DFT results

rMS-RPBEl gives a neutral Au-site vacancy (next to 3 Al, 3 Au and 3 Ga) in Al2Au3Ga [P2_1/m] (24 atoms per supercell) an average DOS within approximately ±0.4 eV of the Fermi level of 0.286 states/eV per atom.